[rev-vdW-DF2] the reaction AlCl2* → AlCl* + Cl* on Al-terminated NiAl(100): dTS(Al-Cl), breaking bond = 3.02 Å, magnitude of the TS imaginary frequency with the slab atoms held fixed = 90 1/cm, net Bader charge on the adsorbate in the activated complex = -1.11 e, ΔZPE‡ (forward) = -0.01 eV